DFT results

Fr₂K₆Te₃Se (Fmm2, No. 42); DFT-r2SCAN; density ρ: 3.272 g/cm³; ⟨d_NN⟩: 3.505 angstrom; unit-cell edge length a: 11.77 angstrom; b-axis length: 11.82 angstrom; length of lattice vector c: 16.68 angstrom; average nearest-neighbor distance at the 10-coordinate K site: 3.935 angstrom
PtGaAl₂ (Cmcm, No. 63); DFT-PBEsol; V/N: 16.4 Å³ per atom
Nb₂TaMo (C2/m, No. 12), on the lattice of Nb2WMo; LDA (VWN); electronic DOS in a window of about ±0.2 eV centered on the Fermi energy: 1.130 states/eV per atom; average Fermi velocity: 5.372 10⁵ m/s
LaMoNAs (P4/nmm, No. 129); BEEF-vdW; V/N: 18.1 Å³ per atom